Computed values

Calculations on the (3-2-12) surface of Hf7N (R-3) with r²SCAN yield an electron work function of 3.77 eV.